[DFT (r2SCAN)] Rh-In-Sn compound Rh2InSn [I4/mmm, No. 139]: bulk resistivity times mean free path along the axis where the product is largest = 16.1 ×10⁻¹⁶ Ω m²
[DFT (r2SCAN)] lanthanum manganese platinum antimonide La2MnPt3Sb4 [P-4m2, No. 115]: bulk resistivity times mean free path along the axis where the product is largest = 111 ×10⁻¹⁶ Ω m²